DFT results

SrCa₃C₄O₁₂ (space group R32) by GW (G0W0 from r²SCAN) => calculated least direct gap 8.28 eV, quasiparticle weight at valence top 0.80, quasiparticle weight at conduction bottom 0.87, calculated band gap with spin-orbit coupling 8.28 eV, calculated least direct gap with spin-orbit coupling 8.28 eV
ScGeNbO₆ (space group P4₂nm) by r²SCAN => calculated least direct gap 2.55 eV